First-principles data

1. magnesium orthovanadate in Cmce: r2SCAN meta-GGA mean atomic volume 11 A^3/atom
2. zinc phosphide in P4₂/nmc: the learned potential PET-MAD, at its own relaxed structure and not DFT's mean atomic volume of the MLFF-optimized structure 18.06 A^3/atom, MLIP formation energy (MLIP-relaxed structures) -0.272 eV atom⁻¹, machine-learned force field energy above the hull of competing phases at MLFF-optimised geometries 21 meV per atom [expt.: Zn3P2 (tetragonal, P42/nmc): formation enthalpy = -159 kJ/mol (298 K)]
3. K3Mn5Al2Ti2O18 in P1: r2SCAN+rVV10 mean atomic volume 14 A^3/atom
4. SrNbVO₆ in P4/mmm: r2SCAN meta-GGA ΔE_f -2.8 eV atom⁻¹